DFT results

Within DFT (r2SCAN), W2Fe3Si (P63/mmc) is found to have an E_form of -0.15 eV/atom.
Ho3TlS (Pnma) was studied in r2SCAN+rVV10, where its cell volume per atom equals 25.1 Å3/atom.